DFT results

formula & space group & functional & result \\
\hline
Rb3SrZn2F9 & P-3m1 & r²SCAN & field gradient Vzz (Sr) -3.93 ×10²¹ V/m²; field gradient's asymmetry (Sr) 0.00; quadrupole coupling size (Sr) 28.9 MHz; highest NQR line (Sr) 4.82 MHz; field gradient Vzz (Zn) 0.38 ×10²¹ V/m²; field gradient's asymmetry (Zn) 0.00 \\
C6H8BaO10S2 & P-1 & r2SCAN+rVV10 & field gradient Vzz (Ba) -5.68 ×10²¹ V/m²; field gradient's asymmetry (Ba) 0.41; quadrupole coupling size (Ba) 32.4 MHz; highest NQR line (Ba) 16.6 MHz \\
Sr2YPtO6 & Fm-3m & r²SCAN & field gradient Vzz (Sr) 0.00 ×10²¹ V/m²; field gradient Vzz (Y) 0.00 ×10²¹ V/m²; field gradient Vzz (Pt) 0.00 ×10²¹ V/m²; field gradient Vzz (O) 8.65 ×10²¹ V/m²; field gradient's asymmetry (O) 0.00; quadrupole coupling size (O) 5.36 MHz \\
Sr2CaAmO6 & P2_1/c & r²SCAN & field gradient Vzz (Sr) -4.91 ×10²¹ V/m²; field gradient's asymmetry (Sr) 0.51; quadrupole coupling size (Sr) 36.2 MHz; highest NQR line (Sr) 5.90 MHz; field gradient Vzz (Ca) -0.81 ×10²¹ V/m²; field gradient's asymmetry (Ca) 0.82 \\
Sr2IrAl3 & P6_3/mmc & r²SCAN & field gradient Vzz (Sr) 6.29 ×10²¹ V/m²; field gradient's asymmetry (Sr) 0.00; quadrupole coupling size (Sr) 46.4 MHz; highest NQR line (Sr) 7.73 MHz; field gradient Vzz (Al) -2.76 ×10²¹ V/m²; field gradient's asymmetry (Al) 0.37 \\
ZrSi2 (zirconium disilicide) & Pnma & r²SCAN & field gradient Vzz (Zr) 4.72 ×10²¹ V/m²; field gradient's asymmetry (Zr) 0.29; quadrupole coupling size (Zr) 20.1 MHz; highest NQR line (Zr) 5.93 MHz \\
L12 HfIr3 & - & r²SCAN & field gradient Vzz (Hf) 0.00 ×10²¹ V/m² \\
Fe2(PO4)3 & R-3c & r2SCAN+U & field gradient Vzz (Fe) 0.74 ×10²¹ V/m²; field gradient's asymmetry (Fe) 0.00; field gradient Vzz (P) -0.84 ×10²¹ V/m²; field gradient's asymmetry (P) 0.87 \\
Ba2RhIrIn4 & Amm2 & r²SCAN & field gradient Vzz (Rh) 8.20 ×10²¹ V/m²; field gradient's asymmetry (Rh) 0.18 \\
C7H14ClNS2Sn & P-1 & r2SCAN+rVV10 & field gradient Vzz (Cl) 13.1 ×10²¹ V/m²; field gradient's asymmetry (Cl) 0.15; quadrupole coupling size (Cl) 26.0 MHz; highest NQR line (Cl) 13.0 MHz \\
SrMgCuGa2 & Imm2 & r²SCAN & field gradient Vzz (Sr) 3.85 ×10²¹ V/m²; field gradient's asymmetry (Sr) 0.27; quadrupole coupling size (Sr) 28.4 MHz; highest NQR line (Sr) 4.70 MHz; field gradient Vzz (Mg) -0.26 ×10²¹ V/m²; field gradient's asymmetry (Mg) 0.42 \\
Zn2VO(PO4)2 & I4cm & r2SCAN+U & field gradient Vzz (Zn) -2.13 ×10²¹ V/m²; field gradient's asymmetry (Zn) 0.40; quadrupole coupling size (Zn) 6.28 MHz; highest NQR line (Zn) 1.83 MHz; field gradient Vzz (V) 6.78 ×10²¹ V/m²; field gradient's asymmetry (V) 0.00 \\
Rb3IBrF & C2/m & r2SCAN+rVV10 & field gradient Vzz (I) -1.72 ×10²¹ V/m²; field gradient's asymmetry (I) 0.88; quadrupole coupling size (I) 28.6 MHz; highest NQR line (I) 7.71 MHz; field gradient Vzz (Br) -0.92 ×10²¹ V/m²; field gradient's asymmetry (Br) 0.84 \\
BaZrF6 (barium hexafluorozirconate) & R-3m & r²SCAN & field gradient Vzz (Ba) 10.3 ×10²¹ V/m²; field gradient's asymmetry (Ba) 0.00; quadrupole coupling size (Ba) 58.8 MHz; highest NQR line (Ba) 29.4 MHz; field gradient Vzz (Zr) -6.58 ×10²¹ V/m²; field gradient's asymmetry (Zr) 0.00 \\
Ra3MnO5 & I4/mcm & r2SCAN+U & field gradient Vzz (Mn) 0.80 ×10²¹ V/m²; field gradient's asymmetry (Mn) 0.00; quadrupole coupling size (Mn) 6.35 MHz; highest NQR line (Mn) 1.90 MHz \\
Hf6ZrNb & Amm2 & r²SCAN & field gradient Vzz (Zr) -0.99 ×10²¹ V/m²; field gradient's asymmetry (Zr) 0.85; quadrupole coupling size (Zr) 4.22 MHz; highest NQR line (Zr) 1.14 MHz; field gradient Vzz (Nb) 3.50 ×10²¹ V/m²; field gradient's asymmetry (Nb) 0.05 \\